First-principles data

At the DFT (r2SCAN) level, rhombohedral Sn2Li2C3 in R3m (at 6 GPa) shows a density of states within about 0.2 eV of the Fermi level of 0.287 states/eV per atom.